- the aqueous cleavage of the Al-O bond of AlF2(H2O)-OAl(OH)2(H2O) (a cluster model of Al2O3) by HF2⁻, 3 further explicit waters, etchant at 1 mol/L, a path on which the metal first binds the new group: r2SCAN-D4/SMD//B3LYP-D4 (remark: this method missed its lab check; the metal has fewer neighbors than in many solids, so may react far more easily than its film; the metal may hold too few waters; ωB97M-V's barriers on metals are below measured ones; forms with a further bridge, which can be much lower, were left out) Gibbs energy barrier at 25 °C (largest rise from the reactants or any minimum reached first) 35.1 kJ/mol, log10 of the Eyring rate per bond in s⁻¹ (25 °C, 1 mol/L of etchant) 6.6
- hexagonal ZnO (P63mc) in which Lu substitutes for 1.39% of the Zn (dopant concentration 5.9×10²⁰ cm⁻³), periodic array of neutral dopants, at the undoped r2SCAN lattice, no spin-orbit coupling: TASK on r2SCAN geometries (remark: not checked against measurements) shift of the valence band edge on doping (aligned at the host's cores) -0.016 eV, spectral weight kept by the valence band edge 96 %, share of the valence band edge on Lu 0.0 %, shift of the conduction band edge on doping (aligned at the host's cores) -0.019 eV, spectral weight kept by the conduction band edge 99 %, share of the conduction band edge on Lu 0.9 %
- gaseous NiCp(allyl), name: (allyl)(cyclopentadienyl)nickel: r2SCAN-D4//ωB97X-D3(BJ) (remark: not checked against measurements; the double hybrid and the other functionals disagree; this method's vertical and adiabatic electronic energies are in an impossible order, so at least one is poor) vertical ionization energy 6.80 eV
- MoF5 on Si-terminated tetragonal MoSi2(112) with 6.5 CH3 nm⁻² preadsorbed, 1.24 nm² cell: optB88-vdW//rev-vdW-DF2 (remark: the same calculation in rev-vdW-DF2 missed its lab check on clean surfaces; the surface itself rearranges; the layer rearranges into a higher form than its reference, and a lower one may exist; the layer has a lower arrangement that the search missed; may include a further rebuilding of the surface) adsorption energy (negative if bound) -1.10 eV, change in adsorption energy from the clean surface (positive if weaker) 1.78 eV
- CuCl(110), ligand transfer Cl* + HBr → Br* + HCl, which hands Br to a top Cu atom (originally bonded to 3 Cl), 1.60 nm² cell: HSE06-D3(BJ)//r2SCAN+rVV10 (remark: not checked against measurements; the whole slab distorted, so it may not be the real surface) adsorption energy before reaction (negative if bound) -0.43 eV, reaction energy (from the separated reactants to the separated products) -0.32 eV, reaction energy (from the separated reactants to the adsorbed products, before desorption) -0.66 eV, desorption energy of the gaseous product 0.34 eV
- YAl3N4 (Cm), Re on Al's site, an ordered alloy, on the 2a site with 4 N neighbours at a mean 1.96 Å: G0W0@r2SCAN + r2SCAN relaxation energies (remark: spin-orbit coupling matters here, and is left out; less sure for a partly filled d or f shell; an unsure finite-size correction; the host's gap may be too narrow; not converged with the cell's size; not checked against measurements) transition level above valence band (+4/+3) 0.73 eV
- hydroxylated monoclinic HfO2(-111) surface (2.3 terminal OH/nm², 2.3 bridging OH/nm²), Si atom (bonded to 2 H and 2 N, and to O of the surface) of intact adsorbed SiH2(NEt2)2, coverage 0.57 per nm²: r2SCAN ΔSCF on r2SCAN+rVV10 geometries (remark: its lab check passed, but had no case like this) core-level Si 2p3/2 binding energy (from the vacuum level of the adsorbate-free surface, calibrated to one measured line) 105.70 eV
- TS1 for Ta-O cleavage of TaO(OH)2-OTaO(OH)2 (Ta2O5 cluster model) by aqueous F⁻, 4 further explicit waters, etchant at 1 mol/L, a path on which the metal first binds the new group; at this point: Ta-F forms: ωB97M-V/SMD//B3LYP-D4 Ta-O Wiberg bond order (bond to the leaving group) 0.77, intrinsic atomic orbital charge on the central Ta 1.91 e, intrinsic atomic orbital charge on the leaving O -0.83 e, Ta-F Wiberg bond order (forming bond) 0.04
- the aqueous equilibrium [Sn(C2H4NO2)(OH)3(H2O)] + C2H5NO2 ⇌ [Sn(C2H4NO2)2(OH)2] + 2 H2O, ligand, in any protonation state: glycinate: PBE0-D3(BJ)/SMD//B3LYP-D4 with 12 explicit outer waters (remark: not checked against measurements, and ωB97M-V/SMD's mean absolute error on binding constants is 2.5 log units) log10 of the equilibrium constant at 25 °C 0.5
- tellurium-doped BP (F-43m) with a dopant concentration of 6.7×10²⁰ atoms/cm³ (1.56% of the phosphorus replaced), periodic array of neutral dopants, at the undoped r2SCAN lattice, no spin-orbit coupling: HSE06 on r2SCAN geometries (remark: not checked against measurements) Fermi level above the conduction band edge (undoped host with as many electrons in jellium) 0.201 eV
- zinc-blende InP (F-43m), C on P's site next to Si on In's site, charge 0, C3v symmetry, local vibrational mode: the 2nd highest of 6 found about its light atoms, 2-fold degenerate: r2SCAN (remark: further local modes may be missing) harmonic wavenumber 474 cm-1, harmonic wavenumber (64-site cell, one k-point) 484 cm-1, harmonic wavenumber (¹³C in place of ¹²C at the defect's C) 458 cm-1, harmonic wavenumber (³⁰Si in place of ²⁸Si at the defect's Si) 473 cm-1
- In at the Σ13 (431) symmetric tilt grain boundary about [-111] in bcc Mo, one solute atom per 1.01 nm²: PBEsol (remark: only its sign in r2SCAN was checked against measurements) Rice-Wang change in the work of separation per solute atom (negative if embrittling) (solute left where the cleavage finds it) -1.43 eV
- a-InGaZnO (In:Ga:Zn = 5:1:6), Zn atom (bonded to 4 O at 1.93 to 2.12 Å), defect-free, quenched sample 6: r2SCAN with semicore states (remark: such values missed their lab check; a learned potential made the glass) quadrupole coupling C_Q of ⁶⁷Zn 23.4 MHz
- F/Si(100) at a coverage of 8.5 atoms/nm² (starting from the clean p(2×2) buckled-dimer surface), one impact of a neutral 25 eV Ar atom, incident along the normal, on a line that passes 0.78 Å from F 1.4 Å above the top and 0.24 Å from Si 0.1 Å below the top, slab at 0 K: r2SCAN (remark: not checked against measurements; one trajectory, not a mean) lasting energy change (of the relaxed slab and whatever left it, at rest, over the untouched slab and the free projectile) 6.56 eV
- non-crystalline Ga-Zn oxide of metal composition Ga:Zn = 2:1, O atom (bonded to 1 Ga and 3 Zn; 3.76 Å from the defect) at interstitial H (charge +1; as a hydroxyl; nearest metals Ga at 2.3 Å, Zn at 2.6 Å, Zn at 2.6 Å, Ga at 3.1 Å and Zn at 3.1 Å): r2SCAN (remark: such values missed their lab check; a learned potential made the glass) quadrupole coupling C_Q of ¹⁷O 3.89 MHz, field-gradient asymmetry η 0.26
- α-cristobalite SiO2(101) surface with 4.9 single silanol groups per nm², Si atom (in C6H18Cl2GeSbSi2; bonded to 3 C and Sb; one of 2 alike) of the adsorbed product of the step O-GeCl3* + Sb(SiMe3)3 → O-GeCl2(Sb(SiMe3)2)* + SiMe3Cl (earlier: GeCl4 binds at O-H and loses Cl as HCl), coverage 0.61 per nm²: r2SCAN ΔSCF on r2SCAN+rVV10 geometries (remark: not checked against measurements; the product may have lower forms; less sure, as electrons probably drifted into a level that the hole pulls down) core-level Si 2p3/2 binding-energy shift (relative to Si bonded to 3 C and Sb in gaseous Sb(SiMe3)3) 0.31 eV, final-state (screening) part of the Si 2p3/2 shift (relative to Si bonded to 3 C and Sb in gaseous Sb(SiMe3)3) -0.51 eV
- gas-phase silylation Cu(hfac)(cod) + SiH4 → Cu(SiH3)(cod) + Hhfac, Hhfac: hexafluoroacetylacetone (enol), cod: 1,5-cyclooctadiene, hfac: hexafluoroacetylacetonate: r2SCAN-D4//ωB97X-D3(BJ) (remark: not checked against measurements) reaction enthalpy at 298 K 160.0 kJ/mol
- wet-chemical oxidation of the Si-C bond in a SiOCH low-k dielectric (Si(OSiH3)2(OH)-CH3 cluster) by aqueous H2SO5, 3 further explicit waters, etchant at 1 mol/L, its parts already together, multistep oxidation: PBE0-D3(BJ)/SMD//B3LYP-D4 (remark: this method missed its lab check; the change with temperature is unreliable; B3LYP-D4 and ωB97M-V disagree, so the saddle may be misplaced) log10 of the Eyring rate per bond in s⁻¹ (80 °C, 1 mol/L of preassociated etchant) -10.8, log10 of the Eyring rate per bond in s⁻¹ (130 °C, 1 mol/L of preassociated etchant) -9.2
- amorphous In-Ga-Zn oxide (In:Ga:Zn = 10:1:1), O atom (neighbours In at 2.12 Å (which has 6 O), In at 2.18 Å (6 O), In at 2.20 Å (6 O), In at 2.30 Å (6 O)), defect-free, quenched sample 7, 1 eV broadening, energy scale calibrated to ZnO's measured peak: r2SCAN with half a core hole (remark: not checked against measurements; a learned potential made the glass) peak cross-section of the O K-edge absorption (1st of 2 peaks) 1.32 Mb, peak cross-section of the O K-edge absorption (2nd of 2 peaks) 1.10 Mb
- O-covered Ir(111) (0.25 ML, fcc sites, 2×2), C atom (in C9H15Pt; bonded to 3 H and Pt; 4.0 Å above the adsorbate-free surface's top heavy atom; one of 2 alike) of the adsorbed product of the step Pt(MeCp)Me3 → C9H15Pt* + H* (Pt(MeCp)Me3 dissociates at a C-H bond of the ring's methyl), coverage 0.98 per nm²: PBEsol ΔSCF on r2SCAN+rVV10 geometries (remark: not checked against measurements; the product may have lower forms; a charge-transfer final state, so the main line may lie higher) core-level C 1s binding-energy shift (relative to C bonded to 3 H and Pt in gaseous Pt(MeCp)Me3, after adding the adsorbate-free surface's work function) 0.34 eV
- alpha-aluminum(III) oxide (R-3c, #167), niobium replacing aluminum (NbAl), charge -1, spin 3/2, about C3 symmetry, nucleus: Nb with 6 O at 2.11 to 2.16 Å, part of the defect and with the most spin: r2SCAN on HSE06 geometries net spin on the atom (in its Voronoi cell) 2.182 electrons
- Ga substituting for Al near the interface of Al2O3 with the cation-terminated In0.5Ga0.5As(001) surface, 3.3 Å into the amorphous Al2O3 from interface 2, the lower cation-terminated (001) face of In0.5Ga0.5As against Al2O3, at a site bonded to 5 O: HISS (remark: one site in one model; shallow levels aren't counted; includes a wider rearrangement of the stack) stable charge across the gap of In0.5Ga0.5As 0.00 e
- wurtzite aluminium nitride, arsenic replacing nitrogen (AsN), net spin 2 μB at charge +2 and 1 μB at charge +1: HISS (remark: the spin is unsure; this method missed its lab check) transition level above valence band (+2/+1) 0.91 eV, transition level below conduction band (+2/+1) 5.70 eV
- a-InGaZnO4 (cooling rate 3 K/ps), O atom (bonded to 2 In, 1 Ga and 1 Zn; 3.85 Å from the defect) at an O vacancy with one H 2.4 Å away (charge -1; as H on metal; the missing O was bonded to 2 Ga and 1 Zn; the metals nearest to the vacant site are Zn at 1.4 Å, Ga at 1.4 Å, Ga at 2.0 Å, Zn at 3.4 Å and Zn at 3.7 Å): r2SCAN (remark: such values missed their lab check; a learned potential made the glass; it may ionize in a larger cell; metals trap two of the electrons, and in HSE06 such forms are almost never as stable as charge +1) quadrupole coupling C_Q of ¹⁷O 1.75 MHz, field-gradient asymmetry η 0.79
- luzonite Ga3AlAs4 (P-43m), Cu on Ga's site, an ordered alloy: HSE06 distance from the Cu atom to its nearest neighbour, As (charge 0) 2.36 Å, displacement of the Cu atom from the lattice site (charge 0) 0.08 Å, distance from the Cu atom to its nearest neighbour, As (charge -1) 2.39 Å, displacement of the Cu atom from the lattice site (charge -1) 0.02 Å, distance from the Cu atom to its nearest neighbour, As (charge -2) 2.38 Å, displacement of the Cu atom from the lattice site (charge -2) 0.00 Å
- selenium-doped SnO2 (space group P42/mnm) with 3.12% of the oxygen substituted (1.7×10²¹ dopant atoms/cm³), periodic array of neutral dopants, at the undoped r2SCAN lattice, site symmetry m, no spin-orbit coupling: LAK on r2SCAN geometries (remark: not checked against measurements; another form is close in energy, and other methods may prefer it) shift on doping of the lowest level into which the valence band edge splits -0.146 eV, spectral weight of the lowest level into which the valence band edge splits 78 %, shift on doping of the second-lowest level into which the valence band edge splits 0.627 eV, spectral weight of the second-lowest level into which the valence band edge splits 8 %
- Si-rich hydrogenated amorphous silicon nitride (a-SiN:H, 13 at.% H, Si52N56H16 supercell), one triplet O2 molecule, at one cell's lowest site, centred 2.36 Å from the nearest atom of the undisturbed glass, closest contact O to H 2.46 Å: r2SCAN on r2SCAN+rVV10 geometries (remark: not checked against measurements; the glass is a bond-switching model; the search can miss sites where the gas takes an electron or reacts) solution energy (from the free gas, negative if bound) 0.00 eV
- amorphous In2O3 (a-In2O3), In atom (bonded to 6 O; 2.72 Å from the defect) at interstitial H (charge -1; as a hydroxyl; nearest metals In at 2.5 Å, In at 2.7 Å, In at 2.9 Å, In at 2.9 Å and In at 3.1 Å): HSE06 on r2SCAN geometries (remark: such values missed their lab check, which had only other elements; a learned potential made the glass; the structure isn't a minimum in HSE06; it may ionize in a larger cell; metals trap two of the electrons, and in HSE06 such forms are almost never as stable as charge +1) quadrupole coupling C_Q of ¹¹⁵In -220 MHz
- zircon-type ZrSiO4, migration of the hydrogen interstitial, path: the lowest for long-range travel, charge -1: HSE06 (remark: not checked against measurements) migration barrier 0.39 eV, migration volume (positive if pressure raises the barrier) -0.6 Å³, slope of the migration barrier with tensile biaxial strain in the (001) plane -12 meV/%, slope of the migration barrier with tensile strain under uniaxial stress along [100] -6 meV/%
- amorphous In-Ga oxide (In:Ga = 2:1), O atom (bonded to 3 In and 1 Ga; to 2 In and 1 Ga without the defect; 3.87 Å from the defect) at interstitial H (charge +1; as a hydroxyl; nearest metals In at 2.5 Å, In at 2.6 Å, Ga at 2.6 Å, In at 3.0 Å and In at 3.3 Å): LAK on r2SCAN geometries (remark: such values missed their lab check; a learned potential made the glass) quadrupole coupling C_Q of ¹⁷O -3.15 MHz
- the gas-phase abstraction Co(EtCp)2 + OH → Co(cyclo[C(CH2CH2)CHCHCHCH])(EtCp) + H2O: PBE0-D3(BJ)//ωB97X-D3(BJ) (remark: the same calculation in ωB97M-V missed its lab check on activation energies) activation enthalpy at 298 K (from separated reactants, triplet path) -20.0 kJ/mol
- bare Ta(110), C atom (bonded to H, N and C, and to Ta of the surface; C-N 1.40 Å, C-C 1.43 Å, C-surface Ta 2.27 Å) of intact adsorbed pyridine, coverage 0.81 per nm²: r2SCAN ΔSCF on r2SCAN+rVV10 geometries (remark: its lab check passed, but had no case like this) core-level C 1s binding energy (from the Fermi level, calibrated to one measured line) 285.18 eV